Calculated properties

When vacancy-assisted Ti migration in intermetallic OsAl [Pm-3m] (substitutional on the Al site, paired with an Al vacancy, chemical potentials limited by the elemental phases or spontaneous vacancy formation, competing compounds neglected) is calculated with PBEsol on r²SCAN geometries (remark: the same calculation in r2SCAN missed its lab check; diffusion in real samples may be far faster), the Ea for diffusion, equilibrium cv, Os-rich is 6.70 eV and the Ea for diffusion, equilibrium cv, Al-rich is 7.41 eV.

We ran r²SCAN+rVV10 on a gain peak (mostly the N-H stretch of weakly hydrogen-bonded NH bonded to two Si) in the infrared difference spectrum (after less before, reacting groups only, field normal to the surface, 20 cm-1 line width) of the step O-H* + SiMe3(NMe2) → O-SiMe3* + HNMe2 on β-Si3N4(0001) with 6.0 OH and 6.0 NH per nm² (1.5 nm² cell) (remark: such values missed their lab check in r2SCAN+rVV10; the product may have lower forms) and found that its harmonic vibrational wavenumber ν̃ is 3529 cm⁻¹.

We ran DFT-r2SCAN on a Zn atom (neighbours O at 1.94, 1.95 and 1.97 Å; H at 1.66 Å; nearest metal Zn at 2.77 Å; 1.66 Å from the defect) at an O vacancy holding two H (charge 0; as two H on metals; the missing O was bonded to 2 In and 2 Zn; nearest metals In at 2.1 Å, Zn at 2.3 Å, In at 2.4 Å, Zn at 2.6 Å and Zn at 3.7 Å) in amorphous In-Ga-Zn-O (In:Ga:Zn = 5:1:3) (remark: such values missed their lab check; a learned potential made the glass) and found that its nuclear quadrupole coupling constant C_Q of ⁶⁷Zn is 24.3 MHz and its electric field gradient asymmetry parameter is 0.46.

We ran DFT-r2SCAN on a Zn atom (bonded to 4 O; 3.73 Å from the defect) at an O vacancy (charge 0; the missing O was bonded to 3 Ga; nearest metals Ga at 1.2 Å, Ga at 1.7 Å, Ga at 3.0 Å, Zn at 3.1 Å and Ga at 3.5 Å) in amorphous In-Ga-Zn oxide (In:Ga:Zn = 1:4:1) (remark: such values missed their lab check; a learned potential made the glass) and found that its nuclear quadrupole coupling constant C_Q of ⁶⁷Zn is 19.0 MHz and its electric field gradient asymmetry parameter is 0.69.

When an N atom (in C9H24N3Zr; bonded to 2 C and Zr; N-C 1.45 Å, N-Zr 2.03 Å; one of 2 alike) of the adsorbed product of the step O-H* + Zr(NEtMe)4 → O-Zr(NEtMe)3* + HNEtMe on amorphous Ta2O5 with 4.7 OH groups/nm² (at a coverage of 0.79/nm²) is calculated with r²SCAN ΔSCF on r²SCAN+rVV10 geometries (remark: not checked against measurements; one small patch, and a learned potential made the glass; the surface is metastable, as it has a lower form; the product may have lower forms), the ΔBE(N 1s) vs. N bonded to 2 C and Zr in Zr(NEtMe)4(g) is -0.32 eV, the initial-state part of the N 1s shift (relative to N bonded to 2 C and Zr in gaseous Zr(NEtMe)4) is 0.49 eV and the final-state (screening) part of the N 1s shift (relative to N bonded to 2 C and Zr in gaseous Zr(NEtMe)4) is -0.81 eV.

When a Zn substitutional on Ge in argutite (germanium oxide) (charge -1, spin 1/2, about D2h symmetry, nucleus: O with 2 Ge at 1.84 to 1.87 Å and 1 Zn at 1.95 Å, 1.95 Å from the atom with the most spin, mean of 4 alike) is calculated with DFT-HSE06, the isotropic part of the ¹⁷O hyperfine tensor is -37.1 MHz, the ¹⁷O dipolar hyperfine coupling T (A∥ = a_iso + 2T) is -29.5 MHz, the eQV_zz/h at the ¹⁷O nucleus is 8.77 MHz, the asymmetry parameter η is 0.17, the integrated spin magnetization in the atom's Voronoi volume is 0.174 electrons and the s-projected spin magnetization within the atom's PAW sphere is 0.006 electrons.

We ran DFT-r2SCAN on an O atom (bonded to 2 Ga and 1 Zn; 3.97 Å from the defect) at interstitial H (charge +1; as a hydroxyl; nearest metals Ga at 2.3 Å, Ga at 2.4 Å, Ga at 2.6 Å, Ga at 3.3 Å and Ga at 3.3 Å) in amorphous Ga-Zn oxide (Ga:Zn = 2:1) (remark: such values missed their lab check; a learned potential made the glass) and found that its ¹⁷O QCC (C_Q) is 4.78 MHz and its electric field gradient asymmetry parameter is 0.89.

When an interstitial Si atom in magnesium zinc selenide MgZn3Se4 [P-43m] (ordered alloy, elemental reference states for all atomic chemical potentials) is calculated with DFT-HSE06 (remark: a lower state may be missing; not checked against measurements), the defect formation energy E^f for a mid-gap Fermi level is 3.42 eV, the lowest-formation-energy charge state at midgap is 2 e, the charge-state +2 formation energy (EF at the VB maximum) is 0.79 eV, the charge-state +1 formation energy (EF at the VB maximum) is 2.34 eV and the charge-state 0 formation energy (EF at the VB maximum) is 3.95 eV.

We ran PBEsol on HSE06 geometries on an interstitial H atom neighboring a W substitutional on Hf in HfZrO4 (hafnium zirconate) [Pc] (polar orthorhombic phase, Hf and Zr in alternate (001) planes, charge 0, spin 1/2, about C1 symmetry, nucleus: W with 1 H at 1.65 Å and 7 O at 2.05 to 2.22 Å, part of the defect and with the most spin) (remark: transition-metal guests' couplings missed their lab check; the orbital term is left out, and may be large; the isotropic part lacks core polarization) and found that its dipolar hyperfine constant T(¹⁸³W) (A∥ = A_iso + 2T) is -33.3 MHz.

When wurtzite-type GaN with beryllium substituted on 8.33% and germanium on 8.33% of the cation sites (zero stress, single Ga40Be4Ge4N48 SQS, homogeneous polarization switching via the nonpolar h-BN-like phase) is calculated with r²SCAN+rVV10 (remark: this method missed its lab check; real films switch at far lower fields), the homogeneous-switching coercive field from the path's steepest slope, forward is 36.2 MV/cm and the intrinsic coercive field from max. dE/dP along the path, backward switching is 35.8 MV/cm.

We ran r²SCAN molecular dynamics on the recoil ejection of WF from the surface of initially clean W(110) with 7.1 F atoms added per nm² (recoil of 11.99 eV along the outward normal given to the entire WF group with the ligands it shares with neighbours, 10 W–W, 1 W–F and 1 F–W surface bonds, W 1.55 Å beneath the top atom, cell area 0.85 nm², 0 K, one trajectory) and found that its change in potential energy ΔU at t = 180.44 fs is 9.44 eV and its change in potential energy ΔU at t = 249.09 fs is 9.28 eV.

We ran DFT-HSE06 on a Pb substitutional on Ga in monoclinic gallia (0 charge state, spin-1/2, at the Ga site with 6 O neighbors at an average distance of 2.00 Å, near-Cs symmetry) (remark: this charge is never the stable one) and found that its N↑ − N↓ summed over all Ga atoms is 0.02 electrons, its N↑ − N↓ summed over all O atoms is 0.68 electrons and its N↑ − N↓ summed over all Pb atoms is 0.30 electrons.

When gas-phase ligand exchange between PtF6 and TiCl4 to form PtClF5 and TiCl3F is calculated with transition-state theory with Eckart tunneling on ωB97M-V//ωB97X-D3(BJ) (remark: not checked against measurements; in ωB97M-V at 300 °C it's limited by collisions, so only an upper bound; overstated, as the saddle lies below the reactants; the pair may be trapped as a complex; strong spin-orbit coupling is left out), the log10 of the high-pressure-limit rate constant (cm³ molecule⁻¹ s⁻¹) at 100 °C is -9.7, the log10 of the high-pressure-limit rate constant (cm³ molecule⁻¹ s⁻¹) at 200 °C is -9.6, the log10 of the high-pressure-limit rate constant (cm³ molecule⁻¹ s⁻¹) at 300 °C is -9.6 and the log10 of the high-pressure-limit rate constant (cm³ molecule⁻¹ s⁻¹) at 400 °C is -9.6.

We ran r²SCAN+rVV10 on rescaled rev-vdW-DF2 geometries on Sc in place of one Si atom 3.0 Å below the Si-terminated NiSi2(111) surface (remark: the same calculation in rev-vdW-DF2 missed its lab check on pure metals) and found that its reaction energy ΔE for host + Sc(s) → Sc-substituted host + Si(s) is -0.74 eV and its E_segr from a like site at 4.6 Å depth to this site (negative if exothermic) is -0.33 eV.

When Br-doped cubic ZnS (F-43m) with 3.12% of the S sites substituted (8.0×10²⁰ cm⁻³) (neutral dopants in a periodic supercell, undoped r2SCAN lattice parameters, without SOC) is calculated with TASK on r²SCAN geometries (remark: not checked against measurements; the Fermi level is uncertain; the sampled k-points may miss some valleys), the Fermi energy EF above the conduction-band minimum (CBM) is 0.851 eV.

We ran r²SCAN+rVV10 on hexafluorobutadiene adsorbed on Si(100)-(2×1), with one F on each dimer atom (non-dissociative adsorption, θ = 0.85 nm⁻²) (remark: at best metastable, as a reacted form is lower in r2SCAN+rVV10) and found that its E_def(surface) is 0.07 eV, its deformation energy of the adsorbate is 0.08 eV, its interaction term of the adsorption energy, with adsorbate and surface in their deformed geometries is -0.60 eV and its ΔEc,nl on adsorption (nonlocal dispersion term) is -0.35 eV.

We ran LDA on rescaled PBEsol geometries on the close-packed B-type step (triangular microfacet) on the Ti-terminated (111) surface of TiN (titanium mononitride) [Fm-3m] (1 ML step without reconstruction, from vicinal (331) (w_terrace = 6.0 Å), 2nd most stable step-edge termination at mid-range μ in PBEsol, CN_min = 2 (Ti), ΔN_N = −0.33 per period referenced to bulk and terraces) (remark: the same calculation in r2SCAN+rVV10 missed its lab check; the unreconstructed terrace may be unstable against steps) and found that its E_step per period (μ halfway between the pure-element limits) is 972 meV, its E_step per unit length (μ midway between the pure-element limits) is 328.9 meV/Å, its step formation energy per period in the Ti-rich limit (μ_Ti of pure Ti) is 246 meV and its step formation energy per period in the N-rich limit (μ_N of pure N) is 1698 meV.

We ran DFT-PBEsol on the band of the O-H stretch of OH bonded to Hf (one mode per cell) at the reacting site before the step O-H* + Ru(EtCp)(dmpd) → O-Ru(EtCp)* + Hdmpd (dmpd = 2,4-dimethylpentadienyl) on (-111) facet of monoclinic HfO2 hydroxylated to 2.3 terminal and 2.3 bridging OH sites per nm² (1.3 nm² supercell) (remark: such values missed their lab check in r2SCAN+rVV10) and found that its harmonic vibrational wavenumber ν̃ is 3704 cm⁻¹.

When a threefold-coordinated As with a dangling bond (bonded to one Al, one Ga and one In) near the interface of Al₂O₃ on As-terminated (001) In₀.₅Ga₀.₅As (1.1 Å into the In0.5Ga0.5As from interface 1, the upper As-terminated (001) face of In0.5Ga0.5As against Al2O3, total charge 0, reaction: As-H + H2O → As-OH + H2) is calculated with r²SCAN + harmonic transition-state theory (remark: one path at one site in one model; an end point may not be fully relaxed; may include a change elsewhere in the stack; more than one step, with one saddle converged; only H's modes are counted, with one too many at the saddle; no tunnelling; not checked against measurements), the kH/kD for the forward reaction at 125 °C is 1.1 and the kH/kD for the forward reaction at 400 °C is 1.0.

We ran r²SCAN+rVV10 with HSE06 band edges on a Rh substitutional on Al in indium aluminum arsenide In3AlAs4 [P-43m] (atomically ordered alloy) (remark: spin-orbit coupling matters here, and is left out; less sure for a partly filled d or f shell; a charge may not be stable) and found that its transition level ε(2+/+) measured from the VBM is 0.23 eV and its transition level ε(2+/+) measured down from the CBM is 0.81 eV.

When Pd (palladium) [Fm-3m] (under (111)[-1-12] shear, all other stress components relaxed) is calculated with DFT-r2SCAN (remark: a lower, probably false magnetic state was set aside; past the first instability in r2SCAN), the ε⊥ (normal to the slip plane) at shear strain γ = 23.6% is 6.3 %, the ε⊥ (normal to the slip plane) at shear strain γ = 24.5% is 6.6 %, the ε⊥ (normal to the slip plane) at shear strain γ = 25.4% is 7.0 %, the ε⊥ (normal to the slip plane) at shear strain γ = 26.2% is 7.3 %, the ε⊥ (normal to the slip plane) at shear strain γ = 28% is 8.0 % and the ε⊥ (normal to the slip plane) at shear strain γ = 31.5% is 9.3 %.

We ran r²SCAN-D4/SMD//B3LYP-D4 on Si–Si bond cleavage by aqueous NH2O⁻ at the (111)-like SiF-Si corner site of the H-terminated Si10 cage cluster (explicit solvation by 3 further H2O, 1 mol dm⁻³ etchant, by an associative mechanism) (remark: this method missed its lab check) and found that its activation free energy at 25 °C (largest rise from the reactants or any earlier minimum) is 56.9 kJ/mol and its log10 of the per-bond transition state theory rate in s⁻¹ at 25 °C in 1 M etchant is 2.8.

When an O atom (bonded to 2 In and 1 Zn; 2.91 Å from the defect) at an O vacancy (charge 0; the missing O was bonded to 3 In; nearest metals In at 1.4 Å, In at 2.1 Å, In at 2.2 Å, Ga at 3.1 Å and Zn at 3.3 Å) in amorphous In-Ga-Zn oxide (In:Ga:Zn = 2:3:1) is calculated with HSE06 on r²SCAN geometries (remark: such values missed their lab check; a learned potential made the glass), the ¹⁷O QCC (C_Q) is 5.32 MHz.

We ran DFT-r2SCAN on Ni_In at the P core of the 30° Shockley partial dislocation in InP (indium(III) phosphide) [F-43m] (Burgers vector 1/6⟨112⟩, line along ⟨110⟩, glide plane (111), core structure: glide set, with its core atoms paired along the line, one defect per 16.7 Å of line) (remark: this method missed its lab check in Si; includes the potential of a charged line, which depends on the cell) and found that its binding energy to the dislocation in charge state -1 (positive = attractive) is 0.49 eV.